Computed values

[r2SCAN] lithium niobate in #161, LiNbO3 structure type, triaxial (hydrostatic) tensile loading (remark: past the first instability in r2SCAN): hydrostatic tensile stress (at 4% mean linear strain) = 8.78 GPa